Calculated properties

Crystal & System & Functional & Remark & Solute energy at the most stable free-surface site on either side of the fracture, relative to substitutional solution in bulk Mo (negative = segregates) [eV] \\
\hline
hafnium at the Σ5 (310)[001] symmetric tilt grain boundary in bcc molybdenum & one solute atom per 0.78 nm² & r2SCAN & not checked against measurements & -0.86 \\